We ran rVV10 on a Sc substitutional on Mo (Sc_Mo) (site 2 of 2) in orthorhombic Mo3 Se8 Ta1 (space group Imm2) (1 of 6 replaced) and found that its mean density of states in a window of roughly ±0.4 eV centred on EF is 0.618 states/eV per atom. We ran HISS on an Y substitutional on Mo (Y_Mo) in orthorhombic MoP2 (molybdenum diphosphide) (space group Cmc2_1) (1 of 12 replaced) and found that its mean density of states in a window of roughly ±0.4 eV centred on EF is 0.140 states/eV per atom. We ran mTASK on Pt substituting for Co (next to 4 Co, 4 Ru and 4 Ta) in Ta2Ru3Co3 (space group P-4m2) (1 in 12) and found that its mean density of states in a window of roughly ±0.4 eV centred on EF is 0.931 states/eV per atom. When Fe5Ir4 (space group I4/mmm) is calculated with r2SCAN+rVV10 (remark: not the ground state), the mean density of states in a window of roughly ±0.4 eV centred on EF is 0.911 states/eV per atom, the electron spin polarization in an energy window around EF is -5.92 % and the largest local magnetic moment (spin contribution) is 3.055 μB. When a Pt substitutional on Au (Pt_Au) in tetragonal Au2 Ti1 (space group I4/mmm) (1 of 18 replaced) is calculated with GGA-PBEsol, the mean density of states in a window of roughly ±0.4 eV centred on EF is 0.689 states/eV per atom, the electron spin polarization in an energy window around EF is 8.78 %, the M_tot per cell is 1.168 μB and the largest local magnetic moment (spin contribution) is 0.286 μB. When a neutral missing Ga atom (v_Ga) (10-fold site) in hexagonal Ba1 Co2 Ga9 (space group P6/mmm) (supercell of 24 atoms) is calculated with vdW-DF-cx, the mean density of states in a window of roughly ±0.4 eV centred on EF is 0.359 states/eV per atom. We ran rev-vdW-DF2 on tetragonal ordered FeS0.5Se0.5 (space group P4mm) (remark: doubtful) and found that its mean density of states in a window of roughly ±0.4 eV centred on EF is 0.708 states/eV per atom. When hexagonal Au1 Ba1 Cu1 (space group P-6m2) is calculated with r2SCAN meta-GGA (remark: doubtful), the mean density of states in a window of roughly ±0.4 eV centred on EF is 0.388 states/eV per atom. We ran GGA-PBEsol on a Ni substitutional on Pd (Ni_Pd) in rhombohedral Pd3 Se8 (space group R-3) (1 of 9 replaced) (remark: doubtful: the cells may differ in a second way, such as a distortion that only some of them made, so their differences needn't come from the stated change) and found that its mean density of states in a window of roughly ±0.4 eV centred on EF is 0.629 states/eV per atom. When monoclinic Ag1 Au1 Cu1 In3 (space group C2/m) is calculated with BEEF-vdW, the mean density of states in a window of roughly ±0.4 eV centred on EF is 0.337 states/eV per atom. When S substituting for O (next to 4 La) in La2Ir2O7 (space group Fd-3m) (1 in 28) is calculated with HISS (remark: doubtful: the cell isn't fully relaxed), the mean density of states in a window of roughly ±0.4 eV centred on EF is 0.095 states/eV per atom. We ran rev-vdW-DF2 on a Ru substitutional on Ti (Ru_Ti) (7-fold site) in tetragonal Se4 Ti5 (space group I4/m) (1 of 15 replaced) and found that its mean density of states in a window of roughly ±0.4 eV centred on EF is 0.727 states/eV per atom. When Rb2PdF5 (space group P4/mmm) is calculated with LAK, the mean density of states in a window of roughly ±0.4 eV centred on EF is 0.071 states/eV per atom. When a neutral S-on-Se antisite (site 2 of 5) in a sheet of NbMo2SSe5 (27-atom cell) is calculated with HSE12, the mean density of states in a window of roughly ±0.4 eV centred on EF is 0.192 states/eV per atom. When the neutral Rb self-interstitial (Rb_i) in tetragonal RbCuF3 (rubidium copper trifluoride) (space group P4/mbm) (supercell of 30 atoms) is calculated with GGA-PBEsol (remark: doubtful: it relaxed to a cell whose proportions differ from the given one's by over 8%), the mean density of states in a window of roughly ±0.4 eV centred on EF is 0.315 states/eV per atom. When the neutral Ga self-interstitial (Ga_i) in monoclinic As2 Ga1 Se3 Y6 (space group C2/m) (supercell of 36 atoms) is calculated with HSE03, the mean density of states in a window of roughly ±0.4 eV centred on EF is 0.289 states/eV per atom. We ran HSE06 hybrid DFT on Si substituting for Ge in Sc5Ge2Te2 (space group Cmce) (1 in 8) and found that its mean density of states in a window of roughly ±0.4 eV centred on EF is 0.632 states/eV per atom. We ran DFT-LDA on trigonal W2C (ditungsten carbide) (space group P-31m) and found that its mean density of states in a window of roughly ±0.4 eV centred on EF is 0.557 states/eV per atom. We ran OFR2 on a Fe substitutional on Pd (Fe_Pd) in cubic Ag1 Pd6 Pt1 (space group Fm-3m) (1 of 24 replaced) (remark: doubtful) and found that its mean density of states in a window of roughly ±0.4 eV centred on EF is 1.226 states/eV per atom and its M_tot per cell is 8.457 μB. We ran r2SCAN meta-GGA on a neutral missing La atom (v_La) (site 1 of 2) in tetragonal Ca1 In12 La3 (space group P4/mmm) (supercell of 32 atoms) and found that its mean density of states in a window of roughly ±0.4 eV centred on EF is 0.514 states/eV per atom. When a Ge substitutional on Cu (Ge_Cu) (site 2 of 2) in orthorhombic Ba1 Cu3 O4 (space group Cmmm) (1 of 12 replaced) is calculated with GGA-PBEsol (remark: doubtful: the moment doesn't fit the electron count, so bands are partly filled on this k-mesh), the mean density of states in a window of roughly ±0.4 eV centred on EF is 0.289 states/eV per atom, the electron spin polarization in an energy window around EF is -4.10 %, the M_tot per cell is 2.012 μB and the largest local magnetic moment (spin contribution) is 0.413 μB. We ran DFT-LDA on a Na substitutional on Ta (Na_Ta) in C40 tantalum digermanide (doped with 16.7% sodium) and found that its mean density of states in a window of roughly ±0.4 eV centred on EF is 0.356 states/eV per atom. When Hf substituting for Zr (site 2 of 3) in Zr3Ti3NbN7 (space group R3m) (11.1% Hf) is calculated with r2SCAN meta-GGA, the mean density of states in a window of roughly ±0.4 eV centred on EF is 0.383 states/eV per atom. We ran r2SCAN meta-GGA on an I substitutional on Te (I_Te) in Th3P4-type La3Te4 (1 of 16 replaced) and found that its mean density of states in a window of roughly ±0.4 eV centred on EF is 0.789 states/eV per atom. When monoclinic Al2 Co5 Cu3 (space group Pm) is calculated with DFT-LDA, the mean density of states in a window of roughly ±0.4 eV centred on EF is 1.058 states/eV per atom, the electron spin polarization in an energy window around EF is -51.61 % and the largest local magnetic moment (spin contribution) is 1.561 μB. We ran r2SCAN meta-GGA on tetragonal Ir4 Ni4 Pd1 (space group I4/mmm) and found that its mean density of states in a window of roughly ±0.4 eV centred on EF is 1.071 states/eV per atom, its electron spin polarization in an energy window around EF is -16.81 %, its largest local magnetic moment (spin contribution) is 0.795 μB and its ΔH_mix relative to Ir4Ni5 (I4/mmm) and Ir4Pd5 (I4/mmm) is 12.30 meV/atom. We ran r2SCAN meta-GGA on Ag substituting for Pt in Fe2Co2PtNi7 (space group P4/mmm) (1 in 4) and found that its mean density of states in a window of roughly ±0.4 eV centred on EF is 0.789 states/eV per atom, its electron spin polarization in an energy window around EF is -63.04 %, its M_tot per cell is 58.41 μB and its largest local magnetic moment (spin contribution) is 3.094 μB. We ran GGA-PBEsol on MgZr2In (space group I4/mmm) and found that its mean density of states in a window of roughly ±0.4 eV centred on EF is 0.882 states/eV per atom. We ran r2SCAN meta-GGA on ZrSb (space group Cmcm) and found that its mean density of states in a window of roughly ±0.4 eV centred on EF is 0.571 states/eV per atom. When a Cl substitutional on Te (Cl_Te) (site 1 of 3) in trigonal Te6 Zr5 (space group P-3m1) (1 of 18 replaced) is calculated with DFT-LDA, the mean density of states in a window of roughly ±0.4 eV centred on EF is 0.641 states/eV per atom. We ran GGA-PBEsol on a neutral missing La atom (v_La) (next to 4 La and 12 Rh) in rhombohedral La3 Rh8 Sr1 (space group R3m) (supercell of 36 atoms) and found that its mean density of states in a window of roughly ±0.4 eV centred on EF is 0.935 states/eV per atom. When a neutral Sn-on-Ca antisite defect (Sn_Ca) in tetragonal Ca2 Ga4 Sn1 Zn3 (space group P-4m2) (supercell of 30 atoms) is calculated with HSEsol, the mean density of states in a window of roughly ±0.4 eV centred on EF is 0.204 states/eV per atom.